Calculated properties

Task: estimate the DFT (r2SCAN) result for Ta2Ni2Ir (P4/mbm).
Answer: shear modulus 134 GPa, Young's modulus 346 GPa, Poisson ratio 0.29, density 16 g/cm³, hydrostatic bulk modulus 273 GPa and universal anisotropy index 0.04

Task: estimate the r2SCAN+rVV10 shifted to the HSE06 gap result for Ba₂ZnNpS₅ (Cmc2₁).
Answer: computed onset above band gap 0.39 eV, onset of direct absorption at 10 per μm 3.61 eV, direct absorption at 589 nm 0.00 per μm and efficiency of an ideal solar cell 0.5 μm thick by direct absorption 7.9 %

Task: estimate the DFT (r2SCAN) result for Y₃Pt₂Ga₇ (Cmmm).
Answer: unscreened plasma energy of free electrons 4.41 eV, least unscreened plasma energy over polarisations 2.58 eV, lowest plasmon 14.25 eV, plasmonic quality −ε1/ε2 at 633 nm 0.31, sunlight absorbed by an opaque piece 38 % and daylight through a 10 nm film 24 %

Task: estimate the r2SCAN+rVV10 result for C₄H₁₄F₄N₂O₂V (P1̄).
Answer: other spins edge below the valence band top 3.07 eV and other spins edge above the conduction band bottom 0.70 eV